First-principles data

Within HSE03, Sc<sub>2</sub>MnAgC (space group P4/mmm) (remark: not the ground state) is found to have a density of states within about 0.2 eV of the Fermi energy of 0.301 states/eV per atom, a spin polarization ratio near the Fermi energy of 32.34 % and a largest atomic spin magnetic moment of 3.226 Bohr magnetons.

RuSn<sub>2</sub> (space group P4/mmm) was studied in WC, where its density of states within about 0.2 eV of the Fermi energy equals 0.516 states/eV per atom and its avg. Fermi velocity v<sub>F</sub> equals 2.851 10⁵ m/s.